DFT results

Cs4Sn3PbI12 (cesium tin lead iodide) [Im-3m] by optB88-vdW (remark: doubtful: the cell and its end members may not have kept one structure) -> formation energy referenced to the Pm-3m phases of CsSnI3 and CsPbI3 0.589 meV/atom